Within DFT-r2SCAN, holmium titanium germanide (HoTiGe) [P4/nmm] is found to have a shear modulus μ of 61 GPa and a modulus of elasticity in tension of 151 GPa. Within DFT-r2SCAN, sodium erbium titanium oxide (NaErTi2O6) [Pmc2_1] is found to have a shear modulus μ of 89 GPa and a modulus of elasticity in tension of 225 GPa. strontium vanadium molybdenum nitride (Sr32V7MoN32) [P1] was studied in DFT-r2SCAN, where its shear modulus μ equals 34 GPa and its modulus of elasticity in tension equals 88 GPa. Within DFT-r2SCAN, ZnGaPS [P3m1] is found to have a shear modulus μ of 46 GPa and a modulus of elasticity in tension of 116 GPa. Within DFT-r2SCAN, the Fe-Zn compound Fe3Zn2 [P-1] is found to have a shear modulus μ of 58 GPa and a modulus of elasticity in tension of 152 GPa. the Ni-Cu-Ga compound Ni15Cu4Ga [P4/mmm] was studied in DFT-r2SCAN, where its shear modulus μ equals 86 GPa and its modulus of elasticity in tension equals 227 GPa. the Li-Rh-In compound Li2RhIn [F-43m] was studied in DFT-r2SCAN, where its shear modulus μ equals 27 GPa and its modulus of elasticity in tension equals 72 GPa. Within DFT-r2SCAN, the Ti-Co-Sn compound Ti2Co3Sn [P-3m1] is found to have a shear modulus μ of 96 GPa and a modulus of elasticity in tension of 243 GPa.